DFT results

hybrid DFT (HSE06) gives the B(Si)–V(N) complex in beta-Si3N4 (space group P63/m) (charge -1, spin 1/2, on the N site with 3 Si at a mean 1.73 Å, about Cs symmetry, nucleus: N with 3 Si at 1.71 to 1.78 Å, 1.78 Å from the atom with the most spin) (remark: this charge is never the stable one) a ¹⁴N Fermi contact hyperfine constant of 17.1 MHz, a ¹⁴N anisotropic hyperfine constant b (A∥ = a + 2b) of 1.03 MHz, a C_Q(¹⁴N) of -2.32 MHz, a quadrupolar asymmetry parameter η_Q of 0.18, a Voronoi spin population of the atom of 0.024 electrons and a s-orbital spin population in the atom's PAW sphere of 0.005 electrons.
hybrid DFT (HSE06) gives the point defect As(Al) in AlN (charge -3, spin 1/2, about C1 symmetry, nucleus: N with 4 Al at 1.81 to 2.04 Å, 2.42 Å from the atom with the most spin) (remark: this charge is never the stable one) a ¹⁴N Fermi contact hyperfine constant of 5.58 MHz, a ¹⁴N anisotropic hyperfine constant b (A∥ = a + 2b) of 2.16 MHz, a C_Q(¹⁴N) of 0.35 MHz, a quadrupolar asymmetry parameter η_Q of 0.42, a Voronoi spin population of the atom of 0.040 electrons and a s-orbital spin population in the atom's PAW sphere of 0.002 electrons.
PBEsol on HSE06 geometries predicts that Al on Si's site in Si2N2O (space group Cmc21) (charge 0, spin 1/2, about C1 symmetry, nucleus: N with 2 Si at 1.68 to 1.70 Å and 1 Al at 1.81 Å, 2.89 Å from the atom with the most spin) has a ¹⁴N Fermi contact hyperfine constant of 5.62 MHz, a ¹⁴N anisotropic hyperfine constant b (A∥ = a + 2b) of 4.64 MHz, a C_Q(¹⁴N) of -0.93 MHz and a Voronoi spin population of the atom of 0.097 electrons.
r²SCAN on HSE06 geometries predicts that the point defect O(i) in GaN (charge -1, spin 1/2, about Cs symmetry, nucleus: N with 4 Ga at 1.91 to 2.00 Å, 2.55 Å from the atom with the most spin) (remark: this charge is never the stable one; in a test radical the isotropic part was over 25% off the all-electron value) has a ¹⁴N Fermi contact hyperfine constant of 28.9 MHz and a ¹⁴N anisotropic hyperfine constant b (A∥ = a + 2b) of 5.01 MHz.
PBEsol on HSE06 geometries gives the C(O)–N(O) complex in monoclinic HfO2 (charge +2, spin 1/2, on the O site with 3 Hf at a mean 2.08 Å and the O site with 3 Hf at a mean 2.08 Å, about C1 symmetry, nucleus: N with 1 C at 1.24 Å and 3 Hf at 2.25 to 2.63 Å, part of the defect, 1.24 Å from the atom with the most spin) a ¹⁴N Fermi contact hyperfine constant of -1.14 MHz, a ¹⁴N anisotropic hyperfine constant b (A∥ = a + 2b) of 9.60 MHz, a C_Q(¹⁴N) of 2.01 MHz and a Voronoi spin population of the atom of 0.202 electrons.